We ran r2SCAN+D4 on PtGa₂V₂Te₇ (P3m1) and found that its shear modulus is 19 GPa and its Young's modulus is 47 GPa. We ran HSE06 on AgNpO₄ (P2₁/c) and found that its computed least direct gap is 2.51 eV and its computed band gap with spin-orbit coupling is 2.04 eV. When a (011)-oriented Mn₃Fe surface (Pmmm) is calculated with r2SCAN, the surface energy is 2.17 J/m². We ran r2SCAN on ordered Ga₀.₇₅Al₀.₂₅P (I-42m) and found that its shear modulus is 56 GPa and its Young's modulus is 139 GPa. We ran r2SCAN on a (010)-oriented Ca₃LaHfTaO₉ surface (P2₁/c) and found that its surface energy is 1.26 J/m². When Se₈S (C2) is calculated with r2SCAN+rVV10, the lattice thermal conductivity in its best direction at 300 K by the Boltzmann equation in r2SCAN is 3.16 W/(m K). We ran r2SCAN on MnB (Cmcm) and found that its bulk modulus is 252 GPa. When Ga3AlN4 (Cm) is calculated with an optimally tuned hybrid (PBE-based, with a spin-orbit correction), the computed excess of the least direct gap over the band gap, by the optimally tuned hybrid is 0.00 eV. We ran HSE06, on the structure from r2SCAN on Cu6Cr3RhMo4O24 (C2/c) and found that its electronic permittivity is 7.70. When a (01-12)-oriented Ti₃ON surface (R-3) is calculated with r2SCAN, the surface energy is 2.10 J/m². When ordered SnTe₀.₂S₀.₈ (Cc) (temperature: 600, bands: hse06, carriers: holes, doping: 19) is calculated with AMSET without the carriers' screening of phonons (r2SCAN's bands fitted to HSE06's, with spin-orbit coupling), the Seebeck coefficient with 10¹⁹ holes per cm³ at 600 K by AMSET is 421 μV/K, the peak power factor with holes at 600 K by AMSET is 6.4 μW/(cm K²), the peak power factor with holes at 600 K by AMSET along the best axis is 8.7 μW/(cm K²) and the ratio of the best axis's peak power factor with holes at 600 K by AMSET to the worst axis's at that doping is 1.9. When KZnBiSb (I4/mmm) is calculated with r2SCAN, the bulk modulus is 25 GPa. We ran r2SCAN+rVV10 on Al2Si5C5N2 (R3m) and found that its computed band gap is 0.97 eV. We ran r2SCAN, from the optical spectrum on Sc₃GeSe₂ (Immm) and found that its plasma energy of the free electrons is 3.95 eV. When Nb₂VO₆ (P4₂/mnm) is calculated with r2SCAN+U, the energy of formation is -2.87 eV per atom. We ran r2SCAN+rVV10 on PdGeSe (Pca21) and found that its net moment is 0.00 μB per atom. When A15 Mo3Pt (Pm-3n) is calculated with r2SCAN, for the best-conducting or the mean polarisation (remark: above a zero of ε1 at 1.53 eV that is too damped to count), the energy of the lowest plasmon for the best-conducting or the mean polarisation is 11.12 eV. When RbLaIn₄I₈ (I-4) is calculated with r2SCAN, the electronic permittivity by r2SCAN is 5.75. When GdTaRu₂ (Fm-3m) is calculated with r2SCAN (remark: the magnetic order is undecided), the largest atomic moment is 7.02 μB, the magnetisation is 1.17 T, the size of the spin polarisation at Fermi level is 19 % and the lead of parallel spins over the best other order is 4 meV per magnetic atom. When CoAl₅(BO₃)₆ (P321) is calculated with r2SCAN, the volume is 7.9 Å³ per atom. When DyCu₂Si₂ (P4/nmm) is calculated with r2SCAN, the energy of formation is -0.57 eV per atom. We ran r2SCAN on CaBe₂As₂ (P-3m1) and found that its volume is 17.6 Å³ per atom. When LiSi₃As₃ (Cmc2₁) is calculated with HSE06, the computed band gap is 1.19 eV. We ran r2SCAN on AlSiPN₄ (P2₁/m) (temperature: 300, grain: 20) and found that its lattice thermal conductivity along c at 300 K by the Boltzmann equation in r2SCAN is 66.14 W/(m K).